Calculated properties

crystal & symmetry & case & functional & long-wave refractive index by independent particles on HSE06's bands & long-wave birefringence by independent particles on HSE06's bands \\
\hline
PbGd2S4 & I-42d, #122 & wavelength: 193 & HSE06 with independent particles, at long wavelengths & 2.83 & 0.055 \\
zinc aluminum telluride & I-42m, #121 & wavelength: 193 & HSE06 with independent particles, at long wavelengths & 2.64 & 0.017 \\